Calculated properties

sapphire (Al2O3), defect pair of a Ca-for-Al substitution and a F-for-O substitution, charge +1, spin 1/2, about C1 symmetry, nucleus: Ca with 5 O at 2.07 to 2.30 Å and 1 F at 2.10 Å, part of the defect, 4.06 Å from the atom with the most spin by hybrid DFT (HSE06) (remark: the isotropic part lacks core polarization) -> ⁴³Ca hyperfine tensor eigenvalue of smallest absolute value -8.28 MHz, ⁴³Ca principal hyperfine constant A2 (middle in magnitude) -8.29 MHz, principal ⁴³Ca hyperfine coupling largest in magnitude -18.9 MHz